According to LDA, VSnS<sub>4</sub> (space group P2/m) (+0.8% strain applied along the [001] axis) has a D(E) averaged from about 0.2 eV below to about 0.2 eV above E<sub>F</sub> of 0.461 states/eV per atom, a spin polarization P close to the Fermi level of 33.51 %, a maximum local spin moment of 0.710 μB, an energy relative to the unstrained structure of 0.559 meV/atom and a σ (uniaxial, tension positive) of 1.096 GPa. According to PBEsol, ordered Ti<sub>2</sub>In<sub>0.5</sub>Al<sub>0.5</sub>C (space group P-6m2) ((0001) biaxial strain, ε<sub>∥</sub> = +3%, ε<sub>⊥</sub> = 0) has a D(E) averaged from about 0.2 eV below to about 0.2 eV above E<sub>F</sub> of 0.326 states/eV per atom, an energy relative to the unstrained structure of 27.92 meV/atom and a ⟨σ<sub>∥</sub>⟩ (tension positive) of 9.979 GPa. According to PBE+SOC, Ga<sub>2</sub>S<sub>2</sub>Se (space group P-3m1) has a D(E) averaged from about 0.2 eV below to about 0.2 eV above E<sub>F</sub> of 0.361 states/eV per atom. At the revPBE level, TiWN<sub>2</sub> (space group P-6m2) (under 2 GPa pressure) shows a D(E) averaged from about 0.2 eV below to about 0.2 eV above E<sub>F</sub> of 0.454 states/eV per atom and an average band velocity magnitude at E<sub>F</sub> of 2.482 10⁵ m/s. At the PBE level, Hf<sub>2</sub>Ni<sub>2</sub>Sn (space group P4/mbm) shows a D(E) averaged from about 0.2 eV below to about 0.2 eV above E<sub>F</sub> of 0.438 states/eV per atom. At the PBE level, TiGa2AlP4 (space group Pm) (on the lattice of InGa2AlP4) shows a D(E) averaged from about 0.2 eV below to about 0.2 eV above E<sub>F</sub> of 0.425 states/eV per atom, a spin polarization P close to the Fermi level of 50.65 % and a maximum local spin moment of 0.520 μB. According to LDA, Sr<sub>2</sub>In<sub>2</sub>AlPb (space group P3m1) (uniaxial strain ∥ [1-100]: +3.6%, transverse dimensions constant) has a D(E) averaged from about 0.2 eV below to about 0.2 eV above E<sub>F</sub> of 0.492 states/eV per atom, an energy relative to the unstrained structure of 8.115 meV/atom and a σ (uniaxial, tension positive) of 2.294 GPa. According to PBE, TiHfCN (space group P4/mmm) (under biaxial strain of +1% in the (001) plane) has a D(E) averaged from about 0.2 eV below to about 0.2 eV above E<sub>F</sub> of 0.316 states/eV per atom, an average band velocity magnitude at E<sub>F</sub> of 6.331 10⁵ m/s, an energy relative to the unstrained structure of 3.767 meV/atom and a ⟨σ<sub>∥</sub>⟩ (tension positive) of 5.364 GPa. According to LDA, SbNbP2Cl2 (space group P-6m2) has a D(E) averaged from about 0.2 eV below to about 0.2 eV above E<sub>F</sub> of 0.515 states/eV per atom. At the r2SCAN level, HfAu (space group Pm-3m) shows a D(E) averaged from about 0.2 eV below to about 0.2 eV above E<sub>F</sub> of 1.200 states/eV per atom and an average band velocity magnitude at E<sub>F</sub> of 3.979 10⁵ m/s. At the PBEsol level, NbNiV<sub>2</sub>Si<sub>4</sub> (space group Pmm2) shows a D(E) averaged from about 0.2 eV below to about 0.2 eV above E<sub>F</sub> of 0.479 states/eV per atom. According to r2SCAN, a sheet of TaS2 has a D(E) averaged from about 0.2 eV below to about 0.2 eV above E<sub>F</sub> of 0.736 states/eV per atom. According to PBE, GaBSb<sub>2</sub> (space group R3m) has a D(E) averaged from about 0.2 eV below to about 0.2 eV above E<sub>F</sub> of 0.059 states/eV per atom. At the PBE level, a freestanding sheet of NbSnSe<sub>4</sub> (in the unit cell of VSnSe<sub>4</sub>) (remark: doubtful) shows a D(E) averaged from about 0.2 eV below to about 0.2 eV above E<sub>F</sub> of 0.381 states/eV per atom. At the PBEsol level, CaIn (space group Pm-3m) (remark: doubtful) shows a D(E) averaged from about 0.2 eV below to about 0.2 eV above E<sub>F</sub> of 0.488 states/eV per atom. According to PBEsol, CoNiPAs (space group Pmm2) (under 4 GPa pressure) has a D(E) averaged from about 0.2 eV below to about 0.2 eV above E<sub>F</sub> of 0.571 states/eV per atom. According to LAK, Hf<sub>2</sub>NbO<sub>6</sub> (space group P-3m1) has a D(E) averaged from about 0.2 eV below to about 0.2 eV above E<sub>F</sub> of 0.683 states/eV per atom. According to PBE+D3, In<sub>2</sub>GaSeS<sub>3</sub> (space group P3m1) (under 3 GPa pressure) has a D(E) averaged from about 0.2 eV below to about 0.2 eV above E<sub>F</sub> of 0.439 states/eV per atom. According to optB86b-vdW, WTiCAl (space group R3m) has a D(E) averaged from about 0.2 eV below to about 0.2 eV above E<sub>F</sub> of 0.607 states/eV per atom and an average band velocity magnitude at E<sub>F</sub> of 3.245 10⁵ m/s. According to PBE, δ′-NbN has a D(E) averaged from about 0.2 eV below to about 0.2 eV above E<sub>F</sub> of 0.315 states/eV per atom. At the r2SCAN level, Co<sub>4</sub>GeTi (space group P-6m2) (under 20 GPa pressure) shows a D(E) averaged from about 0.2 eV below to about 0.2 eV above E<sub>F</sub> of 0.801 states/eV per atom. According to PW91, a sheet of AgGaSSe (on the lattice of InGaSSe) has a D(E) averaged from about 0.2 eV below to about 0.2 eV above E<sub>F</sub> of 0.743 states/eV per atom. According to PBEsol, InFe2GaO6 (space group P-3m1) (spins ferromagnetic) has a D(E) averaged from about 0.2 eV below to about 0.2 eV above E<sub>F</sub> of 0.600 states/eV per atom, a spin polarization P close to the Fermi level of -83.27 % and a maximum local spin moment of 2.311 μB. According to PBE, ordered Ge<sub>0.5</sub>Si<sub>2</sub>Sn<sub>0.5</sub>C<sub>2</sub> (space group Imm2) (under biaxial strain of -2% in the (001) plane) has a D(E) averaged from about 0.2 eV below to about 0.2 eV above E<sub>F</sub> of 0.098 states/eV per atom, an energy relative to the unstrained structure of 10.02 meV/atom and a ⟨σ<sub>∥</sub>⟩ (tension positive) of -6.154 GPa.